DFT results

compound, space group, system, method, remark, lowest optical phonon at the zone centre (negative if imaginary) [cm⁻¹]
GeTe, -, "2D sheet, isotropic in-plane strain of +2%", PET-MAD-S 1.6 (machine-learned potential), -, 60.60
hexagonal NbN, P6_3/mmc, in the unit cell of HfN, PBEsol, -, 115.5
cubic SrPbTi2O6, Fm-3m, -, SevenNet-l3i5 (machine-learned potential), -, -158.4
cubic NiHf2, Fm-3m, -, PBE, -, 150.8
InBAsBi, R3m, -, PET-MAD-S 1.6 (machine-learned potential), -, 55.19
orthorhombic HfTiGe2, Pmn2_1, -, PET-OMAD-S (machine-learned potential), -, 93.81
rhombohedral Sb2Te3, R-3m, -2% isotropic strain within the (0001) plane, optB88-vdW, -, 48.53
AlCu2InO4, P-3m1, -1.6% biaxial strain in the (0001) plane, PBEsol, -, 48.62
trigonal GaAl3P2N6, P3m1, -, PET-MAD-S 1.6 (machine-learned potential), -, -419.3
MoTi2C2Si, P-6m2, -, PET-OMat-S (machine-learned potential), -, 76.66
orthorhombic TiWO5, Pmn2_1, -, MACE-MPA-0 (machine-learned potential), -, 35.89
tetragonal SrMg2Tl, P4/mmm, -, PET-MAD-S 1.6 (machine-learned potential), doubtful: it relaxed to a cell whose proportions differ from the given one's by over 8%, 75.62
rhombohedral Cs4PbCTe, R3m, -, PET-OMat-S+D3(BJ) (machine-learned potential), -, -27.01
hexagonal W5Mo2N7, P-6m2, -, PET-OMat-S (machine-learned potential), -, 36.81
rhombohedral Al2NP, R-3m, -, MACE-MPA-0 (machine-learned potential), -, 164.1
hexagonal AgPt3B, P6/mmm, -, PET-OMat-S (machine-learned potential), -, 33.06